Ba2Ti2O5 in #123 (double counting: fixed, kelvin: 600) was studied in PBEsol+DMFT at 600 K with a fixed double counting, paramagnetic, where its DMFT bandgap Eg in the PM phase equals 0.0 eV, its correlation-induced mass enhancement calculated with DMFT equals 1.5, its DMFT Sommerfeld coefficient Cel/T per formula unit equals 21.1 mJ/(mol K²), its maximum single-axis long-lived local moment of the paramagnetic phase from DMFT equals 0.3 μ_B and its largest unscreened (instantaneous) local moment along one axis within DMFT equals 1.35 μ_B.

Within PBEsol+DMFT at 600 K with a fixed double counting, paramagnetic, FeVTe in F-43m (double counting: fixed, kelvin: 600) is found to have a DMFT bandgap Eg in the PM phase of 0.0 eV, a correlation-induced mass enhancement calculated with DMFT of 1.7, a DMFT Sommerfeld coefficient Cel/T per formula unit of 17.6 mJ/(mol K²), a maximum single-axis long-lived local moment of the paramagnetic phase from DMFT of 0.9 μ_B and a largest unscreened (instantaneous) local moment along one axis within DMFT of 2.10 μ_B.

Experiment gives LaFe2As2 (ThCr2Si2 type, I4/mmm) a band gap of 0 eV (a metal, no gap). Within PBEsol+DMFT at 600 K with a fixed double counting, paramagnetic, LaFe2As2 in #139 (double counting: fixed, kelvin: 600) is found to have a DMFT bandgap Eg in the PM phase of 0.0 eV, a correlation-induced mass enhancement calculated with DMFT of 2.6, a DMFT Sommerfeld coefficient Cel/T per formula unit of 40.7 mJ/(mol K²), a maximum single-axis long-lived local moment of the paramagnetic phase from DMFT of 1.4 μ_B and a largest unscreened (instantaneous) local moment along one axis within DMFT of 2.19 μ_B.

Within PBEsol+DMFT at 600 K with a fixed double counting, paramagnetic, LuMn2 in #63 (double counting: fixed, kelvin: 600) is found to have a DMFT bandgap Eg in the PM phase of 0.0 eV, a maximum single-axis long-lived local moment of the paramagnetic phase from DMFT of 3.0 μ_B and a largest unscreened (instantaneous) local moment along one axis within DMFT of 3.30 μ_B.